Simulation summary

* Nb3Ta3AsP5 [P1, #1], neutral Nb-on-P antisite (Nb_P) (site 2 of 5), vs. pure elements, 48 atoms/cell: PET-OMAD-S (machine-learned potential) defect formation energy 4.5 eV
* AlInAsSb(11-20) slab [P3m1, #156], thickness t = 4.3 Å: WC (remark: doubtful: it includes the strain energy of another functional's geometry) surface energy 0.5 J/m2
* Al3B2As5 [R3m], (11-20) surface, 7.5 Å film: DFT-r2SCAN ionization energy 5.4 eV
* KBO2 (potassium metaborate) [R-3c, #167], substitutional Si on the B site (Si_B), 1/12 substitution: DFT-HSE06 lattice constant a 12.85 Å, lattice constant c 7.427 Å, mean distance from the doped site to its 3 nearest neighbours 1.615 Å, change in volume per atom 0.629 %
* In3Pd3Mg [R-3m, #166], substitutional Ga on the In site (Ga_In), 1/12 substitution: r²SCAN+SOC density of states within about 0.4 eV of the Fermi level 0.381 states/eV per atom
* AgPdSr2 [P4/mmm, #123], substitutional La on the Sr site (La_Sr), 1/16 substitution: r²SCAN+SOC density of states within about 0.4 eV of the Fermi level 0.504 states/eV per atom
* Ta4Sr4BaO15 [P3m1, #156]: DFT-r2SCAN volume 14 Å³/atom
* Y6As5S [C2/m, #12], substitutional La on the Y site (La_Y) (site 2 of 2), 1/18 substitution: DFT-PBEsol density of states within about 0.4 eV of the Fermi level 0.182 states/eV per atom
* SrCuMnTe3 [P21/m], (010) surface, 4.1 Å film: PBEsol+SOC net moment 0.7 μB/atom
* HfZrO4 [P4/nbm]: DFT-HSE06 computed band gap 5.6 eV
* ZnRu6V5(010) slab [Cmmm, #65], thickness t = 6.3 Å: DFT-r2SCAN mean distance to the nearest neighbour 2.523 Å, distance between the film's outermost nuclei 4.343 Å, shortest distance between two atoms 2.497 Å
* RhMg2 [I4/mmm, #139]: PBEsol+DMFT computed band gap 0.0 eV
* VIn2ZnO6 [P1, #1], neutral In-site vacancy (v_In) (site 1 of 2), 30-atom supercell: r²SCAN+D3(BJ)-ATM computed widest gap near the Fermi level 2.059 eV, computed gap between filled and empty levels 2.059 eV
* PtGe2 (platinum digermanide) [Fm-3m, #225], (311) surface plane, thickness t = 9.0 Å: BLYP (remark: doubtful: it includes the strain energy of another functional's geometry) surface energy 0.3 J/m2
* Ta2NbWS8 [P-6m2], In substituting for W, 1 in 4: DFT (LDA) (remark: doubtful: the cells may differ in a second way, such as a distortion that only some of them made, so their differences needn't come from the stated change) density of states within about 0.4 eV of the Fermi level 0.608 states/eV per atom
* Ni6Fe5Ge, (001) thin film, around 10 Å in thickness, indices relative to the ordered structure's axes, outermost Fe exchanged for Cr: DFT-r2SCAN work function 4.4 eV
* GaSF [Pnnm, #58]: r²SCAN+D3(BJ) hole mass (harmonic mean over directions) 1.103 m_e
* Co8Ir(001) slab [I4/mmm, #139], thickness t = 7.0 Å: HSEsol (remark: doubtful: it includes the strain energy of another functional's geometry) surface energy 2.3 J/m2
* Pd5Ag4 [I4/mmm], neutral Pd vacancy (next to 6 Ag and 6 Pd), 27-atom cell: r²SCAN+rVV10 density of states within about 0.4 eV of the Fermi level 0.607 states/eV per atom
* AlGaB2P4 [Cm, #8], neutral P-on-Ga antisite (P_Ga), vs. pure elements, 32 atoms/cell: r²SCAN+D3(BJ) defect formation energy 2.2 eV
* Al6Cu2AgNi [P3m1, #156], substitutional Fe on the Ni site (Fe_Ni), 1/4 substitution: DFT-PBEsol substitution energy 0.0 eV
* TaTi2Ge(110) slab [P4/mmm, #123], thickness t = 9.4 Å: DFT-r2SCAN density of states within about 0.2 eV of the Fermi level 0.909 states/eV per atom
* NaH3N2C2O3 [P21/m, #11], substitutional F on the O site (F_O) (site 1 of 3), 1/12 substitution: DFT-r2SCAN substitution energy -0.2 eV
* AgAu5 [P4/mmm, #123], neutral Au-site vacancy (V_Au) (site 2 of 3), 24-atom supercell: r²SCAN-L density of states within about 0.4 eV of the Fermi level 0.297 states/eV per atom
* MnNiSe3 [R-3]: DFT (LDA) (remark: not the ground state; doubtful: it includes the strain energy of another functional's geometry) energy of formation -0.3 eV/atom
* LaAt3, substitutional Se on the At site (Se_At) (2-fold site) in a sheet, 1/24 substitution: DFT-HSE06 (remark: doubtful: it includes the strain energy of another functional's geometry) substitution energy 1.9 eV
* Pb2AcNaSeS3 [Imm2, #44]: DFT-HSE06 computed band gap 1.7 eV
* Al6Ag [I4/mmm, #139], neutral Al-site vacancy (V_Al) (site 1 of 3), 35-atom supercell: DFT-HSE06 (remark: doubtful) density of states within about 0.4 eV of the Fermi level 0.277 states/eV per atom
* AlPd2Y [P63/mmc, #194], neutral Y-on-Pd antisite (Y_Pd), 32-atom supercell: DFT (LDA) density of states within about 0.4 eV of the Fermi level 0.561 states/eV per atom
* AuWTa(100) slab [P4/nmm, #129], thickness t = 8.2 Å: r²SCAN+SOC work function 4.3 eV
* Cu4PtLa [P-6m2, #187], substitutional Ag on the Pt site (Ag_Pt), 1/6 substitution: MS-B86bl density of states within about 0.4 eV of the Fermi level 0.477 states/eV per atom
* Ni2Ru2CoRh [Cm, #8]: DFT-r2SCAN (remark: doubtful: the reference from which the result counts may be unsound) energy of mixing from RhCo3Ni2 and RhRu3Ni2 in the Amm2 structure 31.10 meV/atom